Pd7Cu5 intermetallic in C2/m, (100) face, 10.8 Å thick film by PBEsol => surface energy 1.93 J m⁻²
SnCoGe (tin cobalt germanide) in F-43m, (110) face, 18.7 Å thick film by HSE06 (remark: doubtful: it includes the strain energy of another functional's geometry) => surface energy 1.11 J m⁻²
Ti5NbCo6 intermetallic in Immm, (001) face, 11.7 Å thick film by PBEsol => surface energy 2.42 J m⁻²
Hf4TiC5 (hafnium titanium carbide) in I4/m, (100) face, 10.8 Å thick film by SG4 (remark: doubtful: it includes the strain energy of another functional's geometry) => surface energy 2.76 J m⁻²
TiPd5Cu2 intermetallic in I4/mmm, (100) face, 7.9 Å thick film by r2SCAN => surface energy 1.80 J m⁻²
TaNb5W2 intermetallic in I4/mmm, (100) face, 6.9 Å thick film by HSE06 (remark: doubtful: it includes the strain energy of another functional's geometry) => surface energy 2.71 J m⁻²
HfZrMoZn intermetallic in P4mm, (110) face, 11.9 Å thick film by HSE06 (remark: doubtful: it includes the strain energy of another functional's geometry) => surface energy 2.06 J m⁻²
PtPd8As2 (platinum palladium arsenide) in C2/m, (110) face, 11.5 Å thick film by LDA (remark: doubtful: it includes the strain energy of another functional's geometry) => surface energy 1.86 J m⁻²
Ti2CoIn intermetallic in C2/m, (100) face, 12.3 Å thick film by PBEsol => surface energy 1.83 J m⁻²
Cu4As in I4/m, (110) surface, 4.1 Å film by r2SCAN+D3(BJ) (remark: doubtful: it includes the strain energy of another functional's geometry) => surface energy 2.09 J m⁻²
Sr3Au2Sn2 in C2/m, (001) surface, 15.1 Å film by optB88-vdW (remark: doubtful: it includes the strain energy of another functional's geometry) => surface energy 0.72 J m⁻²
TaRu2In in P4/mmm, (110) surface, 6.7 Å film by PBEsol => surface energy 2.25 J m⁻²
TiV5W6 intermetallic in Immm, (001) face, 13.0 Å thick film by HSE06 (remark: doubtful: it includes the strain energy of another functional's geometry) => surface energy 3.25 J m⁻²
MgHgI2 (magnesium mercury iodide) in R-3m, (11-20) face, 12.3 Å thick film by r2SCAN+rVV10 (remark: doubtful: it includes the strain energy of another functional's geometry) => surface energy 0.15 J m⁻²
(100)-oriented Cl4CsH2Rb surface in I422, 3.6 Å thick film by SG4 (remark: doubtful: it includes the strain energy of another functional's geometry) => surface energy 0.09 J m⁻²
PtPdIn intermetallic in C2/m, (010) face, 6.2 Å thick film by BLYP (remark: doubtful: it includes the strain energy of another functional's geometry) => surface energy 0.76 J m⁻²